crystal & space group & case & functional & remark & result \\
\hline
monoclinic Ga3Al2NP4 & Cm & (010) facet, 5.6 Å film & PBEsol & - & surface formation energy 0.96 J/m2 \\
tetragonal ordered Ge0.5Si0.5O2 & P-421m & neutral Ge vacancy (V_Ge), 24-atom cell & r2SCAN & - & average outward displacement of the defect's nearest neighbors 0.093 Å; maximum host-atom displacement 0.116 Å \\
monoclinic VNb2TaO8 & P2/m & Fe-on-Nb substitution (Fe_Nb), 1 in 4 & HSE06 & - & substitutional energy 0.46 eV \\
triclinic Na6Ca3Ge3Se2Br16 & P1 & middle pair & HSE06 & - & unit-cell edge length a 7.425 Å; b 7.394 Å; unit-cell parameter c 19.42 Å; minimum distance between the two selenium atoms 2.385 Å \\
tetragonal U2Co2In & P4/mbm & La-on-U substitution (La_U), 1 in 12 & HSE06 & doubtful: it includes the strain energy of another functional's geometry & substitutional energy -0.71 eV \\
monoclinic Zr3ScFeCo3 & C2/c & - & r2SCAN & - & avg. distance from Sc to its 8 NNs 2.768 Å; avg. distance from Zr to its 8 NNs 2.756 Å \\
monoclinic Ga2Se3 & C2/m & neutral native Se interstitial (Se_i), 30-atom cell, Ga-rich & MACE-MPA-0+D3(BJ) (machine-learned potential) & - & defect formation energy 1.60 eV \\
hexagonal SrPd2Al & P63/mmc & (10-10) facet, 3.8 Å film & r2SCAN & - & surface formation energy 1.33 J/m2 \\
tetragonal HfNi2Si2 & I4/mmm & Cu-on-Ni substitution (Cu_Ni), 25% Cu & r2SCAN & - & N(E) within ~0.4 eV of EF 0.413 states/eV per atom \\
C15 NbCo2 & - & Bi-on-Nb substitution (Bi_Nb), 1 in 8 & rSCAN & - & N(E) within ~0.4 eV of EF 1.378 states/eV per atom \\
rhombohedral TiCoAl2 & R3m & - & MACE-MPA-0 (machine-learned potential) & - & enthalpy of formation -0.15 eV atom⁻¹ \\
In2TiF6 & C2/m & (010) surface, 3.8 Å film & r2SCAN & - & IP 6.79 eV \\